Q: What does HSE06 ΔSCF on r2SCAN+rVV10 geometries give for a Cl atom (bonded to In; accepting an H bond from O; one of 3 alike) of intact adsorbed InCl3 on hydroxyl-terminated α-Al2O3(0001) at a bridging OH coverage of 15.3 nm⁻² (coverage 0.73 × 10¹⁴ cm⁻²) (remark: not checked against measurements)?
A: The Cl 2p3/2 BE shift (reference: Cl attached to In in InCl3 vapor) is -3.51 eV.

Q: What does PBEsol ΔSCF on r2SCAN+rVV10 geometries give for a Cl atom (bonded to Al, and to Si of the surface) of intact adsorbed AlMe2Cl on dried a-SiO2 with strained, exposed Si atoms and 1.4 free OH groups per nm² (coverage 0.69 × 10¹⁴ cm⁻²) (remark: not checked against measurements; one small patch, and a learned potential made the glass; the surface is metastable, as it has a lower form; at best metastable, as a reacted form is lower)?
A: The core-level Cl 2p3/2 binding-energy shift (relative to Cl bonded to Al in gaseous AlMe2Cl) is 1.01 eV.

Task: estimate the PBEsol ΔSCF on r2SCAN+rVV10 geometries result for a Cl atom (in Cl2Si; bonded to Si; one of 2 alike) of reacted SiCl2 (inserted into a surface Ge-Si bond) on (2×1)-reconstructed Si0.5Ge0.5(100) with each dimer atom capped by a single H (coverage 0.82 × 10¹⁴ cm⁻²) (remark: not checked against measurements; one random arrangement of the alloy; other products may be lower).
Answer: Cl 2p3/2 BE shift (reference: Cl attached to Si in SiCl2 vapor) -2.11 eV

Task: estimate the HSE06 ΔSCF on r2SCAN+rVV10 geometries result for a Cl atom (bonded to Hf, and to Hf of the surface) of intact adsorbed HfCl4 on non-crystalline HfO2 carrying 6.7 OH per nm² of surface (coverage 0.84 × 10¹⁴ cm⁻²) (remark: not checked against measurements; one small patch, and a learned potential made the glass).
Answer: Cl 2p3/2 BE shift (reference: Cl attached to Hf in HfCl4 vapor) -2.92 eV

Task: estimate the PBEsol ΔSCF on r2SCAN+rVV10 geometries result for a Cl atom (bonded to Al; one of 2 alike) of intact adsorbed AlCl3 on Ir(111) slab with a p(2×2) array of O adatoms in threefold fcc positions (¼ monolayer) (coverage 0.98 × 10¹⁴ cm⁻²) (remark: not checked against measurements).
Answer: Cl 2p3/2 binding energy shift relative to Cl bonded to Al in gas-phase AlCl3 (work function of the adsorbate-free surface added) -2.41 eV

Task: estimate the r2SCAN ΔSCF on r2SCAN+rVV10 geometries result for a Cl atom (bonded to B; one of 3 alike) of intact adsorbed BCl3 on bare Si(100) slab with p(2×2) dimer buckling (coverage 0.85 × 10¹⁴ cm⁻²) (remark: not checked against measurements; at best metastable, as a reacted form is lower).
Answer: Cl 2p3/2 BE shift (reference: Cl attached to B in BCl3 vapor) -3.64 eV, Cl 2p3/2 initial-state shift vs. B-bound Cl in BCl3(g) -1.54 eV and final-state component ΔE_final of the Cl 2p3/2 shift from Cl bonded to B in BCl3 gas -2.10 eV

Q: What does RPBE ΔSCF on r2SCAN+rVV10 geometries give for a Cl atom (bonded to Hf) of intact adsorbed HfCp2Cl2 on clean (111) surface of copper (coverage 1.14 × 10¹⁴ cm⁻²) (remark: not checked against measurements; the hole is probably overscreened in this small cell; a charge-transfer final state, so the main line may lie higher)?
A: The core-level Cl 2p3/2 binding-energy shift (relative to Cl bonded to Hf in gaseous HfCp2Cl2, after adding the adsorbate-free surface's work function) is -0.45 eV.

Q: What does PBEsol ΔSCF on r2SCAN+rVV10 geometries give for a Cl atom (bonded to Si; accepting 2 H bonds from O; one of 2 alike) of intact adsorbed SiCl4 on hydroxylated (111) surface of MgO with a bridging OH coverage of 13.1 nm⁻² (coverage 1.09 × 10¹⁴ cm⁻²) (remark: not checked against measurements; a bond of the surface opens)?
A: The Cl 2p3/2 BE shift (reference: Cl attached to Si in SiCl4 vapor) is -5.17 eV.